ZrNiSi [P-62m]
functional: DFT-r2SCAN
theoretical energy gap: 0.00 eV